BaGa2O3S [Imm2, No. 44] | r2SCAN meta-GGA | density 4.85 g/cm³ | energy above competing phases 14 meV/atom | cohesive energy 4.93 eV/atom
Cs2NaSb [P63/mmc, No. 194] | r2SCAN+rVV10 | density 3.84 g/cm³ | energy above competing phases -2 meV/atom | cohesive energy 1.95 eV/atom